Calculated properties

A Mg atom (bonded to 6 C, and to O of the surface) of intact adsorbed MgCp2 on dehydrated amorphous SiO2 with strained, exposed Si sites and 1.4 free OH/nm² (coverage 0.69 per nm²) was studied in HSE06 ΔSCF on r2SCAN+rVV10 geometries (remark: its lab check passed, but had no case like this; one small patch, and a learned potential made the glass; the surface is metastable, as it has a lower form; partly dissociated, with a bond stretched by over 18%; its calibration, in a metal, may not carry over; at best metastable, as a reacted form is lower), where its Mg 2p3/2 core-level binding energy (CLBE, from the surface's pre-adsorption vacuum level, aligned to one measured peak) equals 57.37 eV.